- reaction Sc(MeCp)2* + H* → Sc(MeCp)* + MeCpH* on Sc/Si-terminated ScSi(010) (axes c < a < b), MeCpH: 1-methylcyclopentadiene: r²SCAN+rVV10//rev-vdW-DF2 (remark: this method puts whole depositions too far uphill) reaction energy E$_{rxn}$, non-interacting separate adsorbates 1.87 eV
- sinoite (Si$_2$N$_2$O), O–B complex (O$_{N}$–B$_{Si}$), charge +1, spin 1/2, about C1 symmetry, nucleus: O with 1 B at 1.35 Å and 1 Si at 1.66 Å, 2.47 Å from the atom with the most spin: DFT-HSE06 ¹⁷O A-tensor eigenvalue of smallest magnitude -2.06 MHz, ¹⁷O principal hyperfine coupling constant (middle by magnitude) -2.23 MHz, largest-magnitude principal value of the ¹⁷O hyperfine tensor -20.7 MHz, core contribution to the ¹⁷O Fermi contact term 4.87 MHz
- yttrium aluminum garnet (Y$_3$Al$_5$O$_{12}$), Be atom occupying an Al lattice site (Be$_{Al}$), on the 24d site with 4 O neighbours at a mean 1.77 Å: r²SCAN with HSE06 band edges + a polaron self-interaction correction (remark: the host's gap may be too narrow; the carriers probably lie mostly on the host's atoms; this method missed its lab check) E(0/1−) - E$_{VBM}$ 1.65 eV, E$_{CBM}$ - E(0/1−) 4.60 eV
- amorphous oxide of Ga and Zn in the atomic ratio 1:5, O atom (bonded to 1 Ga and 3 Zn; 2.82 Å from the defect) at an O vacancy holding one H (charge +1; as H on metal; the missing O was bonded to 2 Ga and 1 Zn; nearest metals Ga at 1.7 Å, Zn at 2.0 Å, Ga at 2.9 Å, Zn at 3.1 Å and Ga at 3.4 Å): DFT-r2SCAN (remark: such values missed their lab check; a learned potential made the glass) ¹⁷O C_Q -3.33 MHz, electric field gradient asymmetry parameter 0.22
- beta-Si$_3$N$_4$ (P6$_3$/m), Os atom occupying a Si lattice site (Os$_{Si}$), charge +2, spin 1, about Cs symmetry, nucleus: Si with 4 N at 1.71 to 1.79 Å, 3.1 Å from the atom with the most spin, mean of 2 alike: DD-PBE0 on HSE06 geometries (remark: the ground state is unsure) integrated spin magnetization in the atom's Voronoi volume 0.010 electrons
- monoclinic HfO$_2$($\bar{1}$11) fluorinated to 18.3 F atoms/nm², Si atom (bonded to 2 H and 2 N) of intact adsorbed SiH2(NHtBu)2, coverage 0.76 per nm²: r²SCAN+rVV10 (remark: the surface is metastable, as it has a lower form; a bond of the surface opens) length of the shortest silicon–hydrogen bond 1.48 Å, longest Si–H bond length 1.57 Å, length of the shortest silicon–nitrogen bond 1.68 Å, longest Si–N bond length 1.70 Å, height z (z = 0 at the top heavy atom of the adsorbate-free surface) 1.3 Å
- HfZrO4 (Pc), Sc on Hf's site next to Ta on Hf's site, an ordered alloy, in its lowest form at each charge: DD-r²SCAN (remark: not checked against measurements) minimum principal component of the elastic dipole tensor for q = 0 (positive = expansive) -6.2 eV, intermediate eigenvalue of the elastic dipole tensor in charge state 0 (positive for lattice expansion) -4.4 eV, highest principal component of the elastic dipole tensor, P$_{max}$ (charge state 0, positive for expansion of the host) -2.9 eV
- bare rutile SnO$_2$(110), ordered monolayer of the carboxylic acid C8H8O2 (R-COOH → RCOO* + H*, R = benzyl, H* on a surface anion): r²SCAN+rVV10 on rev-vdW-DF2 geometries (remark: not checked against measurements; sensitive to the slab's thickness; a small difference, which magnifies errors) ΔE per added molecule (2.33 → 3.11 molecules/nm², ΔE < 0 favorable) -2.1 eV
- gaseous RhOCl(PF3)2: PBE0-D3(BJ)//ωB97X-D3(BJ) (remark: the singlet is spin-contaminated, so the true gap may be twice this; a species has a lower, rearranged form) singlet–triplet gap (E$_S$ − E$_T$) 28.0 kJ mol⁻¹
- clean Mo(110) surface, band of the antisymmetric C-H stretch of CH3 bonded to Si (2 modes per cell) at the reacting site before the step Cl* + SiMe3* → SiMe3Cl (earlier: SiMe3Cl dissociates at its bond to Cl), 1.1 nm² cell: rev-vdW-DF2 (remark: not checked against measurements) infrared intensity I$_⊥$ (per cell, field perpendicular to the surface plane) 3.3 km/mol
- cubic BAs (F$\bar{4}$3m), C–C complex (C$_{As}$–C$_{As}$), charge 0, Cs symmetry, local vibrational mode: the 7th highest of 12 found about its light atoms, in a phonon gap: DFT-r2SCAN (remark: the structure may be metastable in r2SCAN; further local modes may be missing) fractional contribution to the mode's kinetic energy from the defect carbon atom whose nearest boron neighbour is closer 0.33, squared amplitude of the normalised mass-weighted eigenvector on a B atom 1.73 Å from the defect C, larger of 2 such values 0.20, squared amplitude of the normalised mass-weighted eigenvector on a B atom 1.73 Å from the defect C, smaller of 2 such values 0.19, kinetic energy distribution (KED) fraction for one boron atom 1.59 Å from the defect's carbon 0.08, kinetic energy distribution (KED) fraction for one boron atom 1.81 Å from the defect's carbon 0.04, angle between the vibrational displacement and a ⟨110⟩ axis for the defect C whose nearest B is closer 1 degrees
- isolated Na adatom on H-covered Ru(0001) (1 ML H, fcc sites): r²SCAN+rVV10 (remark: this method missed its lab check on metal adatoms) adatom adsorption energy E$_{ads}$ (gas-phase atom as zero, negative if bound) -2.250 eV
- HBr-modified Si(100) (0.8 HBr nm⁻² added to the bare p(2×2) buckled-dimer surface), recoil ejection of SiH from the surface, kick along the outward normal to the group SiH as a whole, which has 3 Si-Si bonds to the surface and whose Si lies 2.02 Å below the highest atom, 1.18 nm² cell at 0 K, one trajectory after a recoil of 8.174 eV: r²SCAN molecular dynamics ΔE$_{pot}$(t = 100.93 fs) 6.82 eV, ΔE$_{pot}$(t = 127.48 fs) 6.67 eV, ΔE$_{pot}$(t = 161.19 fs) 6.58 eV, ΔE$_{pot}$(t = 198.42 fs) 7.00 eV, ΔE$_{pot}$(t = 260.73 fs) 6.84 eV
- gas-phase loss of C$_2$H$_4$⁺ from rearranged NbCl$_5$(C$_2$H$_4$)⁺, leaving neutral NbCl$_5$: ωB97M-V//ωB97X-D3(BJ) (remark: not checked against measurements) energy change on dissociation at 0 K 1.26 eV
- bare, unpassivated (001) surface of the C54 polymorph of TiSi$_2$, O atom (bonded to C, and to Ti of the surface; one of 4 alike) of intact adsorbed dicobalt hexacarbonyl tert-butylacetylene, coverage 0.64 per nm²: r²SCAN+rVV10 (remark: the thin slab distorts; the surface is metastable, as it has a lower form; partly dissociated, with a bond stretched by over 18%) interatomic distance between bonded O and C atoms 1.32 Å, interatomic distance of the O-Ti bond (adsorbate to substrate) 1.95 Å, height z (z = 0 at the top heavy atom of the adsorbate-free surface) 1.9 Å
- α-cristobalite SiO$_2$(101) surface with 4.9 single silanol groups per nm², band of the antisymmetric Si-Cl stretch of Cl bonded to Si (mixed with the skeletal bend at Si bonded to three Cl and O; 3 modes per cell) at the reacting site after the step Hf-O-H* + SiCl4 → Hf-O-SiCl3* + HCl (earlier: HfCl4 binds at O-H and loses Cl as HCl, then H2O replaces the grafted group's Cl with OH, releasing HCl (three times)), 1.6 nm² cell: DFT-PBEsol (remark: another conformer than in r2SCAN+rVV10; the product may have lower forms) average length of the stretching bonds 2.034 Å